First-principles data

## trigonal AcCuTeO6 (P312), (11-20) surface plane, 5.2 Å slab
r2SCAN+D3(BJ) results
largest spin moment on one atom: 0.000 μB

## monoclinic Co3Ag2Al (C2/m), (100) surface plane, 16.2 Å slab
WC results
largest spin moment on one atom: 1.707 μB